Calculated properties

B in an interstitial position in 4H-SiC (4H phase, 1 × 10^20 cm^-3 of defects with charge +1, ignoring phonon scattering by free carriers) was studied in HSE06 (partly with r2SCAN force constants) + T-matrix and Boltzmann transport (remark: the same calculation in r2SCAN missed its lab check on dopants that give free carriers; the defect's scattering is probably a little low; from a small supercell, whose images affect the defect strongly), where its κ_lat perpendicular to c at 300 K equals 297 W/m·K and its lattice thermal conductivity along the c axis at 300 K equals 261 W/m·K.